DFT results

## clean (111) surface of copper, one impact of a neutral 50 eV Ar atom, impact along the surface normal, target point offset 0.1 Å from the highest Cu, initial lateral distances 0.10 Å to top Cu and 1.36 Å to subsurface Cu (2.1 Å deep), substrate temperature 0 K, at the time of maximum force on the incident particle
r2SCAN molecular dynamics results
remark: one trajectory, not a mean
force felt by the impacting particle: 134.2 eV/Å
separation between the projectile and its nearest Cu neighbour: 1.23 Å
instantaneous penetration depth of the projectile from the topmost host atom (negative above it): -1.09 Å
instantaneous projectile kinetic energy: 4.74 eV

## (0001) plane of graphite, one impact of a neutral 36 eV Ar atom, incident along the normal, aimed at a point 0.1 Å from the highest C atom, on a line that passes 0.10 Å from C at the top and 1.36 Å from C at the top, slab at 0 K, at the moment of the greatest force on the projectile
r2SCAN molecular dynamics results
remark: one trajectory, not a mean
force felt by the impacting particle: 34.5 eV/Å
separation between the projectile and its nearest C neighbour: 1.37 Å
instantaneous penetration depth of the projectile from the topmost host atom (negative above it): -0.99 Å
instantaneous projectile kinetic energy: 10.11 eV

## clean (1̄11) surface of monoclinic HfO₂, one impact of a neutral 5 eV Cl atom, incident along the normal, aimed at a point 0.1 Å from the highest Hf atom, on a line that passes 1.69 Å from O at the top and 0.10 Å from Hf 0.9 Å below the top, slab at 0 K, at the moment of the greatest force on the projectile
r2SCAN molecular dynamics results
remark: one trajectory, not a mean
force felt by the impacting particle: 23.0 eV/Å
separation between the projectile and its nearest Hf neighbour: 1.86 Å
instantaneous penetration depth of the projectile from the topmost host atom (negative above it): -0.94 Å
instantaneous projectile kinetic energy: 0.05 eV

## ML MoS₂, one impact of a neutral 25 eV Ar atom, incident along the normal, aimed at a point 0.1 Å from the middle of the widest gap between the top atoms, on a line that passes 1.73 Å from S at the top and 1.87 Å from S at the top, slab at 0 K, at the moment of the greatest force on the projectile
r2SCAN molecular dynamics results
remark: one trajectory, not a mean
force felt by the impacting particle: 13.9 eV/Å
separation between the projectile and its nearest S neighbour: 2.01 Å
instantaneous penetration depth of the projectile from the topmost host atom (negative above it): -0.69 Å
instantaneous projectile kinetic energy: 12.31 eV

## clean (111) surface of platinum, one impact of a neutral 4 eV Xe atom, target at 0 K, bombarded at 45° to the normal, line of incidence 1.61 and 1.20 Å from two Pt atoms in the top surface plane, when the incident particle experiences the largest force
r2SCAN molecular dynamics results
remark: one trajectory, not a mean
force felt by the impacting particle: 4.8 eV/Å
separation between the projectile and its nearest Pt neighbour: 2.38 Å
instantaneous penetration depth of the projectile from the topmost host atom (negative above it): -2.17 Å
instantaneous projectile kinetic energy: 2.62 eV

## clean Si(100)-p(2×2) (buckled dimers) + 13.5 F/nm², one impact of a neutral 25 eV Ar atom, incident along the normal, aimed at a point 0.1 Å from the highest Si atom, on a line that passes 1.30 Å from F 0.8 Å above the top and 1.50 Å from F 0.6 Å above the top, slab at 0 K, at the moment of the greatest force on the projectile
r2SCAN molecular dynamics results
remark: one trajectory, not a mean
force felt by the impacting particle: 38.9 eV/Å
separation between the projectile and its nearest Si neighbour: 1.56 Å
instantaneous penetration depth of the projectile from the topmost host atom (negative above it): -1.46 Å
instantaneous projectile kinetic energy: 5.39 eV

## clean (100) surface of tungsten, one impact of a neutral 25 eV He atom, incident along the normal, on a line that passes 0.35 Å from W 1.5 Å below the top and 1.87 Å from W 3.1 Å below the top, slab at 0 K, at the moment of the greatest force on the projectile
r2SCAN molecular dynamics results
remark: one trajectory, not a mean
force felt by the impacting particle: 89.9 eV/Å
separation between the projectile and its nearest W neighbour: 1.03 Å
instantaneous penetration depth of the projectile from the topmost host atom (negative above it): 0.58 Å
instantaneous projectile kinetic energy: 3.19 eV

## rearranged form of amorphous SiO2 with F, one impact of a neutral 25 eV H atom, incident along the normal, aimed at a point 0.1 Å from the highest Si atom, on a line that passes 0.89 Å from F 0.8 Å above the top and 0.10 Å from Si 0.4 Å below the top, slab at 0 K, at the moment of the greatest force on the projectile
r2SCAN molecular dynamics results
remark: one trajectory, not a mean; a learned potential made the glass
force felt by the impacting particle: 71.2 eV/Å
separation between the projectile and its nearest Si neighbour: 0.78 Å
instantaneous penetration depth of the projectile from the topmost host atom (negative above it): -0.27 Å
instantaneous projectile kinetic energy: 5.56 eV

## pristine Si₀.₅Ge₀.₅(100) in the p(2×2) asymmetric-dimer configuration, one impact of a neutral 25 eV Ar atom, incident along the normal, on a line that passes 0.80 Å from Ge at the top and 1.81 Å from Ge 1.5 Å below the top, slab at 0 K, at the moment of the greatest force on the projectile
r2SCAN molecular dynamics results
remark: one trajectory, not a mean
force felt by the impacting particle: 38.8 eV/Å
separation between the projectile and its nearest Ge neighbour: 1.58 Å
instantaneous penetration depth of the projectile from the topmost host atom (negative above it): -1.08 Å
instantaneous projectile kinetic energy: 8.89 eV

## clean (110) surface of molybdenum, one impact of a neutral 25 eV Cl atom, incident along the normal, on a line that passes 0.87 Å from Mo at the top and 0.84 Å from Mo 2.1 Å below the top, slab at 0 K, at the moment of the greatest force on the projectile
r2SCAN molecular dynamics results
remark: one trajectory, not a mean
force felt by the impacting particle: 60.8 eV/Å
separation between the projectile and its nearest Mo neighbour: 1.52 Å
instantaneous penetration depth of the projectile from the topmost host atom (negative above it): -1.10 Å
instantaneous projectile kinetic energy: 10.80 eV